Computed values

- SrTiO3 (10-11) surface (R-3c), outermost layer a half layer of SrO, subsurface O: r2SCAN tensile surface stress averaged over directions -0.8 N/m